Cu2HgSnSeS3 (Cm) by BEEF-vdW (remark: doubtful: it includes the strain energy of another functional's geometry) → enthalpy of mixing ΔH_mix from the I-42m end members Cu2HgSnSe4 and Cu2HgSnS4 2.594 meV per atom